DFT results

- CsPF6 in P6_3/mmc: hybrid DFT (HSE06) calculated energy gap 9.86 eV